With r2SCAN+SOC, we obtain for CuNb2CS2 in #156 a density of states within about 0.2 eV of the Fermi energy of 0.247 states/eV per atom.

With HISS, we obtain for Sn5SSe3Te in #160 (-1.5% uniaxial strain along [0001]) a calculated energy band gap of 0.00 eV.